Simulation summary

* Rh3LaSb in Cmcm: r²SCAN mean Bader basin volume (La) 21.2 Å³, mean Bader basin volume (Rh) 18.8 Å³, mean Bader basin volume (Sb) 18.4 Å³
* Ga4Rh5Mg in P4/mmm: r²SCAN mean Bader basin volume (Mg) 5.1 Å³, mean Bader basin volume (Rh) 17.8 Å³, mean Bader basin volume (Ga) 10.8 Å³
* C15H13ClN2S in P-1: r²SCAN+rVV10 mean Bader basin volume (C) 10.1 Å³, mean Bader basin volume (H) 6.2 Å³, mean Bader basin volume (N) 13.1 Å³, mean Bader basin volume (S) 27.1 Å³, mean Bader basin volume (Cl) 31.2 Å³
* AlCu2Y in R-3m: r²SCAN mean Bader basin volume (Y) 15.8 Å³, mean Bader basin volume (Cu) 20.8 Å³, mean Bader basin volume (Al) 12.5 Å³
* AlCr8Nb3 in P3m1: r²SCAN mean Bader basin volume (Nb) 14.8 Å³, mean Bader basin volume (Cr) 13.3 Å³, mean Bader basin volume (Al) 10.6 Å³
* CaV5O7 in P21/m: r²SCAN+U mean Bader basin volume (Ca) 10.7 Å³, mean Bader basin volume (V) 8.8 Å³, mean Bader basin volume (O) 11.5 Å³
* FeK3As2 in Ibam: r²SCAN+rVV10 mean Bader basin volume (K) 24.3 Å³, mean Bader basin volume (Fe) 14.6 Å³, mean Bader basin volume (As) 45.1 Å³
* La3SiO2N3 in Fmm2: r²SCAN mean Bader basin volume (La) 18.0 Å³, mean Bader basin volume (Si) 3.2 Å³, mean Bader basin volume (O) 13.1 Å³, mean Bader basin volume (N) 15.1 Å³
* Ag3PtCa4 in P4/mmm: r²SCAN mean Bader basin volume (Ca) 14.4 Å³, mean Bader basin volume (Pt) 32.6 Å³, mean Bader basin volume (Ag) 33.5 Å³
* Ba6O5Se in C2/m: r²SCAN mean Bader basin volume (Ba) 25.9 Å³, mean Bader basin volume (O) 18.8 Å³, mean Bader basin volume (Se) 36.3 Å³
* Sc3Ir2Si4 in C2/m: r²SCAN mean Bader basin volume (Sc) 10.9 Å³, mean Bader basin volume (Ir) 24.2 Å³, mean Bader basin volume (Si) 16.8 Å³
* Zr23S32 in P1: r²SCAN mean Bader basin volume (Zr) 13.5 Å³, mean Bader basin volume (S) 25.2 Å³
* Zr3N4 in R-3m: r²SCAN mean Bader basin volume (Zr) 10.9 Å³, mean Bader basin volume (N) 13.4 Å³
* C11H11F3N2O3S in P-1: r²SCAN+rVV10 mean Bader basin volume (C) 8.8 Å³, mean Bader basin volume (H) 6.6 Å³, mean Bader basin volume (O) 17.3 Å³, mean Bader basin volume (N) 13.5 Å³, mean Bader basin volume (S) 5.4 Å³, mean Bader basin volume (F) 15.5 Å³
* PtPd6Zr in P4/mmm: r²SCAN mean Bader basin volume (Zr) 12.2 Å³, mean Bader basin volume (Pd) 15.7 Å³, mean Bader basin volume (Pt) 17.5 Å³
* PdSe2O6 in P2_1/c: r²SCAN mean Bader basin volume (Pd) 10.8 Å³, mean Bader basin volume (Se) 15.3 Å³, mean Bader basin volume (O) 14.6 Å³
* YZr4N4 in I4/m: r²SCAN mean Bader basin volume (Y) 15.2 Å³, mean Bader basin volume (Zr) 14.5 Å³, mean Bader basin volume (N) 13.2 Å³
* Y3GeO8H3 in P2_1/m: r²SCAN mean Bader basin volume (Y) 12.3 Å³, mean Bader basin volume (Ge) 7.1 Å³, mean Bader basin volume (O) 13.8 Å³, mean Bader basin volume (H) 1.9 Å³
* Ga3MgBa4 in Pmm2: r²SCAN mean Bader basin volume (Ba) 35.7 Å³, mean Bader basin volume (Mg) 26.4 Å³, mean Bader basin volume (Ga) 42.7 Å³
* Mn3B in I-4: r²SCAN mean Bader basin volume (Mn) 10.4 Å³, mean Bader basin volume (B) 9.6 Å³
* LaSrTe2 in P-3m1: r²SCAN+rVV10 mean Bader basin volume (Sr) 20.4 Å³, mean Bader basin volume (La) 25.1 Å³, mean Bader basin volume (Te) 47.7 Å³
* Fe4NiLa5O15 in C2/m: r²SCAN+U mean Bader basin volume (La) 17.5 Å³, mean Bader basin volume (Ni) 7.8 Å³, mean Bader basin volume (Fe) 7.1 Å³, mean Bader basin volume (O) 11.8 Å³
* alpha-Ca2P2O7: r²SCAN mean Bader basin volume (Ca) 12.1 Å³, mean Bader basin volume (P) 2.8 Å³, mean Bader basin volume (O) 16.0 Å³
* Na3U2PuN6 in C2/m: r²SCAN mean Bader basin volume (Na) 9.1 Å³, mean Bader basin volume (U) 16.5 Å³, mean Bader basin volume (Pu) 17.5 Å³, mean Bader basin volume (N) 17.0 Å³